Compound  System  Method  Remark  Result
the second transition state in the aqueous oxidation of the Ge-Si bond of GeH(SiH3)(OH)-SiH3 (a cluster model of SiGe) by peracetic acid  3 further explicit waters, etchant at 1 mol/L, multistep oxidation; at this point: Ge-O forms, Ge-Si breaks, O-O breaks and 2 H transfers  ωB97M-V/SMD//B3LYP-D4  -  WBI(Ge–Si_leaving) 0.71; IAO atomic charge at the Ge centre 0.35 e; charge of the departing Si atom in the intrinsic atomic orbital basis 0.71 e; Wiberg index for the partially formed Ge-O bond 0.15
gaseous GeO2  name: germanium dioxide  ωB97M-V//ωB97X-D3(BJ)  -  vertical IE 12.07 eV
interstitial O in amorphous In-Zn-O with an In/Zn atomic ratio of 1/5  at a site where it relaxes in charge state 0 to a peroxide ion, with O–Zn bonds of 1.99, 2.01 and 2.30 Å on one O and 1.96 and 2.05 Å on the other  DFT-HSE06  a learned potential made the glass; not checked against measurements, and a related check on crystals missed; a single hole may be bound too weakly; one site in one model  effective Hubbard correlation energy U of the defect -1.03 eV
amorphous InGaZnO4  In atom (neighbours O at 2.13, 2.17, 2.19, 2.20 and 2.26 Å; H at 1.97 Å; nearest metal Zn at 3.14 Å; 1.97 Å from the defect) at an O vacancy holding one H (charge +1; as H on metal; the missing O was bonded to 3 In and 1 Ga; nearest metals In at 2.1 Å, In at 2.2 Å, Ga at 2.3 Å, In at 2.3 Å and Ga at 3.3 Å)  DFT-r2SCAN  not checked against measurements; a learned potential made the glass; without the cell's charged background, about 0.2 eV higher per unit of positive charge; with the core hole its sign may differ  initial-state ΔBE(In 1s) vs. the In mean in the defect-free film 0.26 eV; initial-state indium 1s core-electron binding energy minus that of the same atom without the defect 0.38 eV